Q: What does DFT (r2SCAN) give for the (001) surface of Ag2BiZn2AlTe2O12 in I41/acd (remark: may be polar)?
A: The surface energy is 1.1 J/m².

Q: What does DFT (r2SCAN) give for tetragonal NbAl in P4/mmm, #123?
A: The energy of formation is -0.3 eV per atom.

Q: What does r2SCAN+rVV10 give for monoclinic Sb2S5 in P2_1, #4?
A: The volume is 28 Å³ per atom.

Task: estimate the DFT (r2SCAN) result for rhombohedral LiPd2Be15 in R-3m, #166.
Answer: calculated band gap 0.0 eV

Q: What does the bands' velocities (r2SCAN, with PBEsol's spin-orbit correction) give for Hf2PbB in P63/mmc (spin-orbit: if heavy)?
A: The plasma energy in r2SCAN is 4.03 eV.

Q: What does optB86b-vdW give for orthorhombic PoSe3 in Cmcm, #63?
A: The net moment is 0.0 μB per atom.

Task: estimate the r2SCAN+rVV10 result for the (111) surface of monoclinic (NO)(B2F7) in P2_1, #4 (remark: may be polar).
Answer: surface energy 0.2 J/m²

Q: What does r2SCAN+U give for monoclinic Cu3HfTa3O11 in C2/c, #15?
A: The energy of formation is -2.6 eV per atom.